Calculated properties

rev-vdW-DF2 predicts that WMoSe2Te2 in P-6m2 (+2.4% biaxial strain in the (0001) plane) (remark: doubtful: the gap is so narrow that the bands may be inverted) has an orientationally averaged effective hole mass (harmonic average) of 0.899 m_0.

GGA-PBE gives hexagonal Co2RhNiP2 in P-62m (uniaxial strain ∥ [0001]: +2%) a volume per atom of 12 A^3/atom.